Calculated properties

When a Cl atom (in Cl3Ti; bonded to Ti, and to Ti of the surface; one of 3 alike) of reacted TiCl4 (split into Cl3Ti (on Si and Ti) and Cl (on Ti)) on clean (001) face of TiSi₂ in the C54 structure (coverage 0.64 per nm²) is calculated with RPBE ΔSCF on r²SCAN+rVV10 geometries (remark: its lab check passed, but had no case like this; the thin slab distorts; the surface is metastable, as it has a lower form; other products may be lower), the core-level Cl 2p3/2 binding energy (from the Fermi level, calibrated to one measured line) is 199.26 eV.

When a Cl atom (bonded to Si, and to Al of the surface) of intact adsorbed SiH2Cl2 on am-Al₂O₃ with a surface F concentration of 7.2 at./nm² (coverage 0.90 per nm²) is calculated with PBEsol ΔSCF on r²SCAN+rVV10 geometries (remark: its lab check passed, but had no case like this; one small patch, and a learned potential made the glass; the surface is metastable, as it has a lower form), the core-level Cl 2p3/2 binding energy (from the vacuum level of the adsorbate-free surface, calibrated to one measured line) is 206.78 eV.

When a Cl atom (in Cl3Hf; bonded to Hf; one of 3 alike) of the adsorbed product of the step O-H* + HfCl4 → O-HfCl3* + HCl on dimerized Ge(100) (2×1) fully covered by OH/H pairs, one per dimer, with the OH groups in line along one side of the row (coverage 0.78 per nm²) is calculated with HSE06 ΔSCF on r²SCAN+rVV10 geometries (remark: its lab check passed, but had no case like this; the product may have lower forms), the core-level Cl 2p3/2 binding energy (from the vacuum level of the adsorbate-free surface, calibrated to one measured line) is 202.96 eV.

When a Cl atom (bonded to 3 Ta of the surface; Cl-surface Ta 2.52 to 2.63 Å; one of 2 alike) of reacted AlCl3 (split into Al (on Ta) and 3 × Cl (on Ta)) on Ta(110) (clean surface) (coverage 0.81 per nm²) is calculated with r²SCAN ΔSCF on r²SCAN+rVV10 geometries (remark: its lab check passed, but had no case like this; other products may be lower), the core-level Cl 2p3/2 binding energy (from the Fermi level, calibrated to one measured line) is 199.51 eV.

We ran HSE06 ΔSCF on r²SCAN+rVV10 geometries on a Cl atom (in Cl4Si2; bonded to Si; Cl-Si 2.03 Å; one of 2 alike) of reacted Si2Cl6 (split into Cl4Si2 (on O and Zr) and 2 × Cl (on Zr)) on pristine (1̄11) facet of m-ZrO₂ (coverage 0.75 per nm²) (remark: its lab check passed, but had no case like this; other products may be lower) and found that its core-level Cl 2p3/2 binding energy (from the vacuum level of the adsorbate-free surface, calibrated to one measured line) is 205.47 eV.

We ran RPBE ΔSCF on r²SCAN+rVV10 geometries on a Cl atom (bonded to Si, and to Ru of the surface) of intact adsorbed SiMe3Cl on Ru(0001)-(2×2) with 0.25 ML of O in hcp sites (coverage 0.99 per nm²) (remark: its lab check passed, but had no case like this; at best metastable, as a reacted form is lower) and found that its core-level Cl 2p3/2 binding energy (from the Fermi level, calibrated to one measured line) is 199.59 eV.

When a Cl atom (in Cl3Sn; bonded to Sn; one of 3 alike) of reacted SnCl4 (split into Cl3Sn (on Si) and Cl (on Si)) on Si(100)-(2×1), with one H on each dimer atom (coverage 0.85 per nm²) is calculated with PBEsol ΔSCF on r²SCAN+rVV10 geometries (remark: its lab check passed, but had no case like this; other products may be lower), the core-level Cl 2p3/2 binding energy (from the vacuum level of the adsorbate-free surface, calibrated to one measured line) is 203.32 eV.

We ran HSE06 ΔSCF on r²SCAN+rVV10 geometries on a Cl atom (bonded to Hf, and to Hf of the surface; accepting an H bond from O; one of 2 alike) of intact adsorbed HfCl4 on hydroxylated m-HfO₂(1̄11) slab with 2.3 singly coordinated and 2.3 bridge-bonded OH groups per nm² of surface (coverage 0.76 per nm²) (remark: its lab check passed, but had no case like this; partly dissociated, with a bond stretched by over 18%; at best metastable, as a reacted form is lower; a bond of the surface opens) and found that its core-level Cl 2p3/2 binding energy (from the vacuum level of the adsorbate-free surface, calibrated to one measured line) is 203.76 eV.

We ran RPBE ΔSCF on r²SCAN+rVV10 geometries on a Cl atom (in ClGa; bonded to Ga) of reacted GaCl3 (split into ClGa (on Cu) and 2 × Cl (on Cu)) on Cu(111) (clean surface) (coverage 1.14 per nm²) (remark: its lab check passed, but had no case like this; other products may be lower) and found that its core-level Cl 2p3/2 binding energy (from the Fermi level, calibrated to one measured line) is 198.58 eV.

We ran PBEsol ΔSCF on r²SCAN+rVV10 geometries on a Cl atom (bonded to Ti, and to Al of the surface; one of 4 alike) of intact adsorbed TiCl4 on pristine AlN (101̄0) facet (coverage 1.08 per nm²) (remark: its lab check passed, but had no case like this; partly dissociated, with a bond stretched by over 18%) and found that its core-level Cl 2p3/2 binding energy (from the vacuum level of the adsorbate-free surface, calibrated to one measured line) is 204.06 eV.

When a Cl atom (bonded to 2 In of the surface) of reacted SiMe3Cl (split into C3H9Si (on O) and Cl (on In)) on clean In₂O₃(111) (bixbyite, space group Ia-3) (coverage 0.56 per nm²) is calculated with HSE06 ΔSCF on r²SCAN+rVV10 geometries (remark: its lab check passed, but had no case like this; other products may be lower), the core-level Cl 2p3/2 binding energy (from the vacuum level of the adsorbate-free surface, calibrated to one measured line) is 203.49 eV.

We ran r²SCAN ΔSCF on r²SCAN+rVV10 geometries on a Cl atom (bonded to Si of the surface) of reacted ZrCl4 (split into Cl3Zr (on O) and Cl (on Si)) on dried amorphous SiO2, with strained, exposed Si and 1.4 free OH per nm² (coverage 0.69 per nm²) (remark: its lab check passed, but had no case like this; one small patch, and a learned potential made the glass; the surface is metastable, as it has a lower form; other products may be lower) and found that its core-level Cl 2p3/2 binding energy (from the vacuum level of the adsorbate-free surface, calibrated to one measured line) is 206.00 eV.

We ran r²SCAN ΔSCF on r²SCAN+rVV10 geometries on a Cl atom (in Cl4Ta; bonded to Ta) of reacted TaCl5 (split into Cl4Ta (on Ir and O) and Cl (on Ir)) on (2×2)-O_fcc/Ir(111) at θ_O = 0.25 (coverage 0.98 per nm²) (remark: its lab check passed, but had no case like this; other products may be lower) and found that its core-level Cl 2p3/2 binding energy (from the Fermi level, calibrated to one measured line) is 197.90 eV.

We ran r²SCAN ΔSCF on r²SCAN+rVV10 geometries on a Cl atom (in Cl4Ta; bonded to Ta, and to Ru of the surface) of reacted TaCl5 (split into Cl4Ta (on Al and Ru) and Cl (on Al and Ru)) on pristine RuAl (110) facet (coverage 1.00 per nm²) (remark: its lab check passed, but had no case like this; other products may be lower) and found that its core-level Cl 2p3/2 binding energy (from the Fermi level, calibrated to one measured line) is 198.79 eV.

When a Cl atom (bonded to Si; one of 3 alike) of gaseous trichloro(methyl)silane (SiMeCl3) (isolated molecule) is calculated with HSE06 ΔSCF on r²SCAN+rVV10 geometries, the core-level Cl 2p3/2 binding energy (from the vacuum level, calibrated to one measured line) is 206.27 eV and the core-level Cl 2p3/2 binding-energy shift (relative to Cl bonded to H in gaseous HCl) is -1.12 eV.

We ran HSE06 ΔSCF on r²SCAN+rVV10 geometries on a Cl atom (bonded to Si; Cl-Si 2.20 Å; one of 2 alike) of intact adsorbed Si2Cl6 on amorphous Si₃N₄ bearing 4.3 NH₂ groups and 4.3 NH groups per square nanometer (coverage 0.86 per nm²) (remark: its lab check passed, but had no case like this; one small patch, and a learned potential made the glass; the surface is metastable, as it has a lower form) and found that its core-level Cl 2p3/2 binding energy (from the vacuum level of the adsorbate-free surface, calibrated to one measured line) is 202.58 eV.